Calculated properties

Within optB86b-vdW on r²SCAN geometries, Be diffusion via vacancies in nickel silicide (NiSi2) [Fm-3m] (occupying the Si lattice site, associated with a missing Si atom) (remark: the same calculation in r2SCAN missed its lab check; an upper bound) is found to have a diffusion activation energy at constant vacancy concentration of 1.50 eV.

Na diffusion via vacancies in iridium oxide (IrO2) [P4_2/mnm] (occupying the Ir lattice site, associated with a missing Ir atom) was studied in r2SCAN meta-GGA (remark: this method missed its lab check; a structure wasn't relaxed in its final electronic state; a saddle isn't fully relaxed), where its diffusion activation energy at constant vacancy concentration equals 3.97 eV.

Within RPBE on r²SCAN geometries, Sn diffusion via vacancies in zirconium boride (ZrB2) [P6/mmm] (occupying the Zr lattice site, associated with a missing Zr atom) (remark: the same calculation in r2SCAN missed its lab check; may not be converged with the cell's size) is found to have a diffusion activation energy at constant vacancy concentration of 4.48 eV.

Co diffusion via vacancies in Ru-Al compound Ru2Al3 [I4/mmm] (occupying the Al lattice site, associated with a missing Al atom) was studied in PBEsol on r²SCAN geometries (remark: the same calculation in r2SCAN missed its lab check; an upper bound), where its diffusion activation energy at constant vacancy concentration equals 0.74 eV.

Within r2SCAN meta-GGA, K migration by the vacancy mechanism in ZrC [Fm-3m] (on Zr's site, paired with a vacancy of Zr) (remark: this method missed its lab check; a lower path may be missing) is found to have a diffusion activation energy at constant vacancy concentration of 0.25 eV.

Within PBEsol on r²SCAN geometries, In diffusion via vacancies in ruthenium silicide (RuSi) [Pm-3m] (occupying the Ru lattice site, associated with a missing Ru atom) (remark: the same calculation in r2SCAN missed its lab check; may not be converged with the cell's size) is found to have a diffusion activation energy at constant vacancy concentration of 3.17 eV.

Zr diffusion via vacancies in titanium silicide (Ti5Si3) [P6_3/mcm] (occupying the Ti lattice site, associated with a missing Ti atom) was studied in RPBE on r²SCAN geometries (remark: the same calculation in r2SCAN missed its lab check; a structure wasn't relaxed in its final electronic state), where its diffusion activation energy at constant vacancy concentration equals 2.73 eV.

Within optB86b-vdW on r²SCAN geometries, Cd diffusion via vacancies in molybdenum carbide (MoC) [P-6m2] (occupying the Mo lattice site, associated with a missing Mo atom) (remark: the same calculation in r2SCAN missed its lab check) is found to have a diffusion activation energy at constant vacancy concentration of 2.77 eV.

Ag migration by the vacancy mechanism in VN [P-6m2] (on N's site, paired with a vacancy of N) was studied in optB86b-vdW on r²SCAN geometries (remark: the same calculation in r2SCAN missed its lab check; an upper bound), where its diffusion activation energy at constant vacancy concentration equals 2.29 eV.

Within RPBE on r²SCAN geometries, Ca diffusion via vacancies in molybdenum nitride (MoN) [Pnma] (on the Mo site, paired with a V_Mo, axes b < c < a) (remark: the same calculation in r2SCAN missed its lab check; the perfect host can distort, which makes this less sure; a structure wasn't relaxed in its final electronic state) is found to have a diffusion activation energy at constant vacancy concentration of 2.42 eV.

Within PBEsol on r²SCAN geometries, Y migration by the vacancy mechanism in CuAl2 [I4/mcm] (on Al's site, paired with a vacancy of Al) (remark: the same calculation in r2SCAN missed its lab check; an upper bound) is found to have a diffusion activation energy at constant vacancy concentration of 0.54 eV.

Within PBEsol on r²SCAN geometries, Zr migration by the vacancy mechanism in Mo3Al [Pm-3n] (on Mo's site, paired with a vacancy of Mo) (remark: the same calculation in r2SCAN missed its lab check; an upper bound) is found to have a diffusion activation energy at constant vacancy concentration of 3.31 eV.

Within r2SCAN meta-GGA, Sn diffusion via vacancies in Sc-Al compound ScAl [Pm-3m] (occupying the Al lattice site, associated with a missing Al atom) (remark: this method missed its lab check; the whole cell distorts, so it may depend on the cell's size; an upper bound) is found to have a diffusion activation energy at constant vacancy concentration of 2.50 eV.

Sb migration by the vacancy mechanism in HfC [Fm-3m] (on C's site, paired with a vacancy of C) was studied in optB86b-vdW on r²SCAN geometries (remark: the same calculation in r2SCAN missed its lab check), where its diffusion activation energy at constant vacancy concentration equals 3.72 eV.

Cr diffusion via vacancies in tantalum silicide (TaSi2) [P6_222] (occupying the Ta lattice site, associated with a missing Ta atom) was studied in optB86b-vdW on r²SCAN geometries (remark: the same calculation in r2SCAN missed its lab check; an upper bound; a lower path may be missing), where its diffusion activation energy at constant vacancy concentration equals 5.53 eV.

Al diffusion via vacancies in titanium silicide (TiSi) [Pnma] (on the Si site, paired with a V_Si, axes b < c < a) was studied in optB86b-vdW on r²SCAN geometries (remark: the same calculation in r2SCAN missed its lab check), where its diffusion activation energy at constant vacancy concentration equals 2.83 eV.

Within PBEsol on r²SCAN geometries, Hf diffusion via vacancies in Ti2CN [I4_1/amd] (ordered-alloy cell, substitutional defect at Ti as a complex with a Ti monovacancy) (remark: the same calculation in r2SCAN missed its lab check) is found to have a diffusion activation energy at constant vacancy concentration of 4.65 eV.

Within PBEsol on r²SCAN geometries, Zn diffusion via vacancies in titanium nitride (Ti2N) [P4_2/mnm] (occupying the Ti lattice site, associated with a missing Ti atom) (remark: the same calculation in r2SCAN missed its lab check) is found to have a diffusion activation energy at constant vacancy concentration of 1.94 eV.

Within optB86b-vdW on r²SCAN geometries, In diffusion via vacancies in tungsten carbide (WC) [P-6m2] (occupying the C lattice site, associated with a missing C atom) (remark: the same calculation in r2SCAN missed its lab check; an upper bound) is found to have a diffusion activation energy at constant vacancy concentration of 2.63 eV.

Within r2SCAN meta-GGA, Sb diffusion via vacancies in Ni-Al compound Ni2Al3 [P-3m1] (Sb substituting for Ni together with an Ni vacancy as the initial state, whose lowest-energy solute-vacancy complex places Sb on an Al site) (remark: this method missed its lab check; may not be converged with the cell's size; an upper bound) is found to have a diffusion activation energy at constant vacancy concentration of 1.32 eV.

Within PBEsol on r²SCAN geometries, K diffusion via vacancies in Ir-Al compound IrAl [Pm-3m] (occupying the Al lattice site, associated with a missing Al atom) (remark: the same calculation in r2SCAN missed its lab check; may not be converged with the cell's size; an upper bound) is found to have a diffusion activation energy at constant vacancy concentration of 2.52 eV.

Within RPBE on r²SCAN geometries, Au diffusion via vacancies in tantalum aluminum carbide (Ta2AlC) [P6_3/mmc] (occupying the Al lattice site, associated with a missing Al atom) (remark: the same calculation in r2SCAN missed its lab check) is found to have a diffusion activation energy at constant vacancy concentration of 0.70 eV.

Fe migration by the vacancy mechanism in TaN [P-6m2] (on N's site, paired with a vacancy of N) was studied in r2SCAN meta-GGA (remark: this method missed its lab check; may not be converged with the cell's size; a lower path may be missing), where its diffusion activation energy at constant vacancy concentration equals 1.71 eV.

Within RPBE on r²SCAN geometries, Na diffusion via vacancies in tungsten carbide (W2C) [P-31m] (occupying the W lattice site, associated with a missing W atom) (remark: the same calculation in r2SCAN missed its lab check) is found to have a diffusion activation energy at constant vacancy concentration of 3.12 eV.